diamond cubic Si, substitutional manganese, charge -1, spin 2, about Cs symmetry, nucleus: Si with 3 Si at 2.33 to 2.36 Å and 1 Mn at 2.47 Å, 2.47 Å from the atom with the most spin by PBEsol on HSE06 geometries (remark: may be spin-contaminated; the isotropic part lacks core polarization) -> isotropic part of the ²⁹Si hyperfine tensor 27.2 MHz, anisotropic part b of the silicon-29 hyperfine interaction (where A∥ = a + 2b) 2.72 MHz
beta-Si3N4, iron interstitial, charge -2, spin 1, about Cs symmetry, nucleus: Si with 4 N at 1.71 to 1.79 Å and 1 Fe at 2.35 Å, 2.35 Å from the atom with the most spin by PBEsol on HSE06 geometries (remark: the isotropic part lacks core polarization) -> isotropic part of the ²⁹Si hyperfine tensor 6.03 MHz, anisotropic part b of the silicon-29 hyperfine interaction (where A∥ = a + 2b) -0.33 MHz